intermetallic HfTa5Mo6 in Immm, orthorhombic / r2SCAN+rVV10 / formation enthalpy: -0.15 eV atom⁻¹
indium aluminum nitride (In2AlN3) in Cm, monoclinic, temperature: 300 / r²SCAN / κL along the highest-κ direction at 300 K (r2SCAN, BTE): 61.88 W m⁻¹ K⁻¹ / direction-averaged phonon thermal conductivity of the isotopically pure crystal at 300 K from the Boltzmann transport equation with r2SCAN: 49.98 W m⁻¹ K⁻¹ / 4-phonon to total scattering rate ratio for heat-carrying modes (phonon BTE, r2SCAN, 300 K): 5.0 % / phonon mean free path at which the normalized cumulative κL reaches 0.5 (BTE with r2SCAN, T = 300 K): 288.7 nm / κL along a at 300 K (BTE, r2SCAN): 44.30 W m⁻¹ K⁻¹ / b-axis lattice thermal conductivity at 300 K from the Boltzmann transport equation with r2SCAN: 61.88 W m⁻¹ K⁻¹
YSc2Te in Cmcm, (131) surface / r2SCAN+rVV10 / surface energy γ: 1.19 J/m²
Pd7InGa2 in I4/mmm / r2SCAN+rVV10 / compression modulus: 159 GPa
CaIn2O4 in P21/c / r2SCANh / theoretical min. direct gap: 2.70 eV / volumetric mass density: 5.72 g/cm³ / energy above the convex hull of competing phases: 152 meV/atom [lab value: CaIn2O4 (Pnma): band gap 3.2 eV (powder, approximate, RuO2-loaded photocatalyst)]
calcium tin oxide (Ca2Sn3O8) in C2/m, monoclinic, temperature: 300 / Boltzmann equation in PET-MAD, on a structure that the potential relaxed and DFT didn't / average κL at 300 K (MLIP, BTE): 9.81 W m⁻¹ K⁻¹ / highest principal lattice thermal conductivity at 300 K from the Peierls–Boltzmann equation with a machine-learned force field: 11.57 W m⁻¹ K⁻¹ / MLIP-BTE phonon thermal conductivity at 300 K, minimised over all directions: 6.34 W m⁻¹ K⁻¹ / κph anisotropy ratio (max/min, 300 K, MLFF + BTE): 1.82 / average isotopically pure lattice thermal conductivity at 300 K (BTE, machine-learning potential): 10.01 W m⁻¹ K⁻¹ / avg. phonon linewidth/frequency (300 K, BTE, ML potential): 1.30 %
Al1 Li1 Mg1 Mo3 O12 in Pna21, orthorhombic / HSE06 / theoretical min. direct gap: 5.51 eV / theoretical band gap with SOC: 5.47 eV / volumetric mass density: 3.27 g/cm³ / energy above the convex hull of competing phases: 8 meV/atom
SrCdZn2S4 in I-42m / r²SCAN / ε∞ (r2SCAN): 5.01
Ba3SbBO3 in P63/mmc / Boltzmann equation in r2SCAN+rVV10 / coherence fraction κC/(κP + κC) at 300 K from r2SCAN BTE calculations: 6.09 % / max/min LTC anisotropy at 300 K (DFT-r2SCAN + BTE): 1.15 / smallest principal value of the lattice thermal conductivity tensor at 300 K from r²SCAN with van der Waals interactions: 1.89 W m⁻¹ K⁻¹ / mean fractional phonon linewidth at T = 300 K from r²SCAN Boltzmann transport calculations: 2.95 % / directionally averaged lattice thermal conductivity κL at 300 K from the r2SCAN phonon BTE: 2.07 W m⁻¹ K⁻¹
iron aluminum boride (Fe10Al6B) in P-31m, trigonal, (11-22) face / r²SCAN / surface energy γ: 2.05 J/m²
LaCuOTe (lanthanum copper oxytelluride) in P4/nmm, tetragonal / r²SCAN / formation enthalpy: -2.08 eV atom⁻¹
intermetallic MgNiIr in P4322, tetragonal / r²SCAN / compression modulus: 172 GPa